According to LAK on r2SCAN geometries, an O atom (bonded to 1 In, 1 Ga and 2 Zn; 3.35 Å from the defect) at an O vacancy (charge +2; the missing O was bonded to 1 Ga and 2 Zn; nearest metals Zn at 2.2 Å, Ga at 2.5 Å, Zn at 2.8 Å, Ga at 3.1 Å and Ga at 3.5 Å) in amorphous InGaZnO4 (remark: such values missed their lab check; a learned potential made the glass) has a ¹⁷O quadrupolar coupling constant C_Q of 4.41 MHz.